Calculated properties

| compound | space group | functional | theoretical smallest direct gap [eV] |
|---|---|---|---|
| WMo3O8 | Pmm2 | rev-vdW-DF2 | 1.367 |